Calculated properties

formula & case & method & remark & log10 of the pseudo-first-order Eyring rate constant per bond in s⁻¹ at 80 °C and 1 mol/L etchant \\
\hline
Si–Si bond rupture in aqueous medium with HF2⁻ as the etching species (silicon represented by the cluster SiH2F–SiH3) & extra explicit waters: 3, etchant: 1 M, mechanism: associative & r2SCAN-D4/SMD//B3LYP-D4 & this method missed its lab check; the change with temperature is unreliable & 1.9 \\